We ran r²SCAN on the (100) surface of SrCuGaN [P4/nmm] (7.5 Å film) and found that its workfunction is 2.72 eV.
We ran MACE-MPA-0 (machine-learned potential) on perovskite RuYO3 and found that its cell volume per atom is 11.7 Å³ per atom.
When a hafnium atom occupying a zirconium lattice site (Hf_{Zr}) in Fe3Zr2Si [P63/mmc] (25% Hf) is calculated with GGA-PBEsol, the unit cell dimension a is 4.917 Å, the c lattice constant is 7.905 Å, the avg. dopant–NN distance (16 neighbors) is 2.894 Å and the volume change per atom is -0.460 %.
When a neutral gallium monovacancy (V_{Ga}) (next to 6 Ga and 6 Ti) in GaNbTiC [P-6m2] (32-atom cell, from the pure elements) is calculated with HSE (remark: doubtful: it includes the strain energy of another functional's geometry), the energy of formation is 3.08 eV.